First-principles data

[r²SCAN] orthorhombic La3CuO2S3 in Pnma, orthorhombic: shear modulus = 45 GPa, Young's modulus = 116 GPa
[r2SCAN+rVV10] orthorhombic Mg2In12Sn10PTe23(013) slab in Imm2, orthorhombic: surface energy = 0.40 J/m2
[r²SCAN] NdCu3Ru4O12 in Im-3: energy of formation = -1.36 eV/atom
[r2SCAN+rVV10] monoclinic ZnSnSbP(010) slab in Cc, monoclinic: surface energy = 0.75 J/m2
[r²SCAN] K8Zn4Ge4O15(O2) in P21: calculated band gap = 3.28 eV
[r2SCAN+rVV10] monoclinic GaCl3(100) slab in P21/c, monoclinic (remark: about 0.5 eV more on a face of like energy): semilocal electron affinity = 3.48 eV, semilocal ionisation energy = 7.90 eV
[HSE06] cubic K3BiS4 in I-43m, cubic: calculated band gap = 2.16 eV
[r²SCAN] SrPbIn2Ge8N14 in P-4: electronic permittivity by r2SCAN = 6.07
[r2SCAN+rVV10] Cs2GeCl4 in C2/m, (10-1) surface: surface energy = 0.22 J/m2
[r2SCAN+U] La4Cu3WO12 in P21/c: shear modulus = 40 GPa, Young's modulus = 108 GPa
[r²SCAN] orthorhombic NbBC in Cmcm, orthorhombic: bulk modulus = 288 GPa
[r²SCAN] orthorhombic Mn3CoAs3 in Pnma, orthorhombic: volume = 15.9 Å³/atom
[r²SCAN] tetragonal SrGeO3 in I41/a, tetragonal: shear modulus = 56 GPa, Young's modulus = 145 GPa
[r²SCAN] Tm2Fe2Br in P63/mmc: density = 8.46 g/cm³, energy above competing phases = 34 meV/atom, states at Fermi level = 0.32 per eV per atom
[r²SCAN] Li4ScHf2N5 in P21/c: density = 6.82 g/cm³, energy above competing phases = 2 meV/atom, cohesive energy = 5.41 eV/atom
[r²SCAN] cuprostibite (Cu2Sb): net moment = 0.00 μB/atom
[HSE06] Cs3Cu3Mg2ZnTe6 in Imm2: calculated least direct gap = 2.18 eV, calculated band gap with spin-orbit coupling = 1.96 eV
[r²SCAN] orthorhombic In2SeS2 in Fddd, orthorhombic: density = 5.14 g/cm³, energy above competing phases = 46 meV/atom, cohesive energy = 3.34 eV/atom
[r²SCAN] monoclinic AgPHSF in P21/c, monoclinic: net moment = 0.00 μB/atom
[r2SCAN+rVV10] monoclinic Al17O21N3(101) slab in Cm, monoclinic (remark: may be polar): surface energy = 2.08 J/m2
[r²SCAN] Zr9Au4C6 in R-3m: shear modulus = 90 GPa, Young's modulus = 228 GPa
[PBE0] triclinic Ba31O30(OH)Br in P1, triclinic: calculated band gap = 4.22 eV
[r²SCAN] orthorhombic Zn2ScTi2TaO10(120) slab in Pbcm, orthorhombic: surface energy = 0.91 J/m2
[r²SCAN] cubic ZrNiSi in F-43m, cubic: bulk modulus = 157 GPa